Calculated properties

With PBEsol, we obtain for a neutral Ir-on-Y antisite (6-fold site) in Y5Ir3 [#9] (supercell of 32 atoms, under yttrium-rich conditions) a formation enthalpy of 2.58 eV.

With HSE06, we obtain for the (110) FeCo4Al3 surface [#123] (slab thickness = 4.0 Å) a computed E_g of 0.00 eV.

Calculations on the (100) surface of VRh2Pt [Ama2] (6.5 Å film) with HSE06 (remark: doubtful: it includes the strain energy of another functional's geometry) yield a surface energy per unit area of 2.34 J m-2.

Calculations on the (100) Cs2YbCl4 surface [#139] (slab thickness = 10.6 Å) with v2-sregTM (remark: 4f levels left out) yield a computed E_g of 4.94 eV.

With SevenNet-0 (machine-learned potential), we obtain for Ba2SrTaO6 [#12] a Voigt–Reuss–Hill shear modulus of 27.94 GPa, a Young's modulus (Voigt–Reuss–Hill average) of 75.56 GPa, a ν_VRH of 0.352, a polycrystalline longitudinal elastic wave velocity v_l of 4.415 km/s, a transverse elastic wave velocity in the polycrystal of 2.110 km/s and a Θ_D (elastic) of 275.2 K.

Calculations on the (10-11) Cu2Sb3 surface [#167] (slab thickness = 14.0 Å) with PBEsol yield a surface energy per unit area of 0.66 J m-2.

With HSE06, we obtain for a neutral vacancy on the Cl sublattice (site 3 of 3) in CuFeCl3Br [#1] (cell size N_atoms = 24) (remark: doubtful) a computed maximum bandgap in the neighbourhood of the Fermi energy of 1.395 eV.

Calculations on Sn on the Cu site in Pt7Cu [#225] (1/4 substitution) with HSE06 (remark: doubtful) yield a mean density of states in a window of roughly ±0.4 eV centred on E_F of 0.834 states/eV per atom.